Calculated properties

Within ωB97M-V//ωB97X-D3(BJ), the reaction ClO2(g) + e⁻ → ClO⁻(g) + O(g) (remark: not checked against measurements) is found to have a thermochemical threshold at 0 K of 0.23 eV.

the gas-phase dissociative ionization e⁻ + HfHCl3 → HfHCl2 + Cl⁺ + 2 e⁻ was studied in PBE0-D3(BJ)//ωB97X-D3(BJ) (remark: not checked against measurements), where its thermochemical threshold at 0 K equals 18.33 eV.

Within ωB97M-V//ωB97X-D3(BJ), the gas-phase dissociative ionization e⁻ + Mn(MeCp)(CO)2 → Mn(MeCp)(CO)⁺ + CO + 2 e⁻ (remark: not checked against measurements; a ground state's spin is unsure) is found to have a thermochemical threshold at 0 K of 6.99 eV.

Mn(O2CH)(g) + e⁻ → Mn(g) + O2CH⁻(g) was studied in ωB97M-V//ωB97X-D3(BJ) (remark: not checked against measurements), where its thermochemical threshold at 0 K equals 0.13 eV.

Within ωB97M-V//ωB97X-D3(BJ), the gas-phase dissociative ionization e⁻ + WF5(OH) → WF5⁺ + OH + 2 e⁻ (remark: not checked against measurements) is found to have a thermochemical threshold at 0 K of 13.17 eV.

the gas-phase ion-pair formation e⁻ + APTES → CH3CH2OSi(OCH2CH3)CH2CH2CH2NH2⁺ (rearranged) + OEt⁻ + e⁻ (parent molecule: (3-aminopropyl)triethoxysilane) was studied in ωB97M-V//ωB97X-D3(BJ) (remark: not checked against measurements), where its thermochemical threshold at 0 K equals 7.22 eV.

Within ωB97M-V//ωB97X-D3(BJ), the gas-phase ion-pair formation e⁻ + GaBr2I → GaBr2⁺ + I⁻ + e⁻ (remark: not checked against measurements) is found to have a thermochemical threshold at 0 K of 7.64 eV.

Within B2GP-PLYP-D3(BJ)//ωB97X-D3(BJ), the gas-phase dissociative ionization e⁻ + ZnMe(SiH3) → Zn(SiH3) + CH3⁺ + 2 e⁻ (remark: not checked against measurements) is found to have a thermochemical threshold at 0 K of 12.72 eV.